DFT results

When the cubic C (110) surface in Fd-3m (H-passivated thin film, t = 6.3 Å) is calculated with PET-OMat-S (machine-learned potential), the surface energy γ relative to the bulk crystal and gas-phase H2 is -0.993 J/m². We ran MACE-MPA-0 (machine-learned potential) on the alpha-Sn (110) surface in Fd-3m (H-passivated thin film, t = 11.7 Å) and found that its surface energy γ relative to the bulk crystal and gas-phase H2 is 0.357 J/m². When the diamond-cubic Ge (110) surface (H-passivated thin film, t = 14.3 Å) is calculated with PET-MAD-S 1.6 (machine-learned potential), the surface energy γ relative to the bulk crystal and gas-phase H2 is 0.445 J/m². We ran GGA-PBEsol on the hexagonal ordered Sn0.5Ge0.5 (10-10) surface in P63mc (H-passivated thin film, t = 11.2 Å) and found that its surface energy γ relative to the bulk crystal and gas-phase H2 is 0.368 J/m².